low-density amorphous InGaZnO₄ (mass density 4.75 g/cm³) containing an H_i defect, charge -1, with H bonded to In at 1.71 Å, and 2.71 Å from the nearest O by DFT-r2SCAN (remark: a learned potential made the glass; this method's wavenumbers just missed their lab check) → ω_max of H (harmonic) 1832 cm⁻¹, Bader charge of the hydrogen atom -0.31 e